At the r2SCAN level, a (10-10) slab of KSbSr (P6_3/mmc) (15.0 Å thin film) shows a WF of 3.59 eV.

At the r2SCAN level, a (11-20) slab of CaPtZn2 (R3m) (6.5 Å thin film) shows a WF of 3.45 eV.

At the r2SCAN level, a (11-20) slab of AuC2SV4 (P-6m2) (7.5 Å thin film) shows a WF of 4.34 eV.

At the r2SCAN level, a (110) slab of Pd3Ti5 (P4/mmm) (6.1 Å thin film) shows a WF of 4.01 eV.

According to LDA, a (110) slab of InY2Zn (film thickness ~10 Å) has a WF of 3.24 eV.

According to HSE06, a (110) slab of In5SrY4 (P4/mmm) (5.3 Å thin film) has a WF of 3.43 eV.

At the PBEsol level, a (100) slab of MoPd2 (Cmcm) (8.2 Å thin film) shows a WF of 5.13 eV.

According to LDA, a (001) slab of Pt4Ti (~14 Å thick, indexed on the ordered crystal's axes, outermost Pt replaced by Ni) has a WF of 4.15 eV.

According to WC, a (110) slab of SrTl (~8 Å thick, outermost Sr replaced by Ba) has a WF of 2.89 eV.

At the r2SCAN level, a (10-10) slab of IrLa2 (P-3m1) (14.6 Å thin film) shows a WF of 2.56 eV.

According to HSE12s, a (11-20) slab of NSnTi2 (R3m) (9.2 Å thin film) has a WF of 3.61 eV.

At the BEEF-vdW level, a (010) slab of Co2La6N (C2/m) (7.7 Å thin film) shows a WF of 2.58 eV.